Calculated properties

Task: estimate the r²SCAN result for N at an interstitial site (N_i) in bixbyite diindium trioxide (Ia-3, No. 206).
Answer: QTAIM charge of the N atom with the defect in the +3 charge state 0.47 e, QTAIM charge of the N atom with the defect in the +2 charge state 0.14 e, QTAIM charge of the N atom with the defect in the +1 charge state -0.21 e and QTAIM charge of the N atom with the defect in the 0 charge state -0.58 e

Q: What does r²SCAN give for N at an interstitial site (N_i) in lead zirconate titanate 50/50 (R3m, No. 160) (remark: the guest may have taken a host atom's site)?
A: The QTAIM charge of the N atom with the defect in the -3 charge state is -1.51 e.

Task: estimate the r2SCAN+rVV10 result for N at an interstitial site (N_i) in 2H-moly disulfide.
Answer: QTAIM charge of the N atom with the defect in the 0 charge state -1.39 e and QTAIM charge of the N atom with the defect in the -1 charge state -1.37 e

Q: What does r²SCAN give for N incorporated on the Si sublattice (N_Si) in hexagonal moly disilicide (remark: may be far off, from a poor partition)?
A: The QTAIM charge of the N atom with the defect in the -1 charge state is -1.72 e and the QTAIM charge of the N atom with the defect in the -5 charge state is -2.28 e.

Q: What does r2SCAN+rVV10 give for N on Se's site in 2H-MoSe2 (P63/mmc)?
A: The QTAIM charge of the N atom with the defect in the 0 charge state is -1.17 e and the QTAIM charge of the N atom with the defect in the -1 charge state is -1.20 e.